DFT results

Formula  Space group  Case  Method  50% thermal conductivity accumulation frequency at 100 nm grain size [1/cm]  90% thermal conductivity accumulation frequency at 100 nm grain size [1/cm]
ZnGeO₃  C2/c  at a temperature of 600 K  DFT-r2SCAN  66  283